DFT results

GLLB-SC run on HfZrO4 [Cmmm], +1.5% biaxial strain in the (001) plane (remark: doubtful) finished: electron effective mass = 1.00 m_e